DFT results

| formula | case | functional | remark | E_a(from adsorbed state, 250 °C) in the Arrhenius rate law [eV] | base-10 logarithm of the unimolecular rate constant from the adsorbed state in s⁻¹ at 250 °C | log10 of the rate constant of the reverse reaction in s⁻¹ at 250 °C | log10(r_fwd / s⁻¹) per site at 250 °C, reverse reaction neglected |
|---|---|---|---|---|---|---|---|
| methylated amorphous SiO2 (a model of SiOCH), with 2.8 Si-CH3 and 1.4 OH per nm² | reaction O-H* + butanal → O-(butanal·H)*, 1.45 nm² cell, gas at 10 Pa | transition-state theory on rev-vdW-DF2//r2SCAN+rVV10 | this method missed its lab check on sticking probabilities; one patch of a glass that a learned potential made; the slab may have a lower form | 1.60 | -3.2 | -0.8 | -9.6 |